Sc2Sn (Pnma), partner: Mg(0001), face: (2 1 0) by PBEsol -> work of adhesion to Mg(0001) by PBEsol 1.54 J/m², wetting ratio with Mg(0001) by PBEsol 1.226, energy of the interface with Mg(0001) by PBEsol 0.32 J/m²